Computed values

Crystal; Space group; System; Functional; Remark; Result
CrFe5Al4; P4/mmm; -; DFT (PBEsol); -; calculated band gap 0.00 eV
In4AlAs5; Cm; +1.5% biaxial (100) strain at constant perpendicular cell length; BEEF-vdW; doubtful: the gap is so narrow that the bands may be crossed or inverted; calculated Eg^dir 0.032 eV
Ta2Se5; Pmmn; -1% isotropic strain within the (001) plane; HSE06+D3; -; "longest Ta–neighbour distance in the first coordination sphere 2.634 Å; out-of-plane strain normal to (001) 0.808 %"
V2WO8; P1; P1 ordering, 75% unlike pairs; DFT (PBEsol); -; electron effective mass 1.15 m₀
Ta5WMn4; P4/mmm; at p = 3 GPa; HSE06 hybrid DFT; -; electronic density of states near the Fermi level (within about 0.2 eV) 0.348 states/eV per atom
Hf3Ti2S5Se5; Cm; -3% isotropic strain within the (010) plane; HISS; -; calculated band gap 0.77 eV
HfZrVN2; Cm; on the lattice of HfZrTiN2; DFT (PBEsol); -; calculated band gap 0.00 eV
Sr2ZrO2S2; I4/mmm; -; SevenNet-0 (machine-learned potential); -; formation energy -2.61 eV atom⁻¹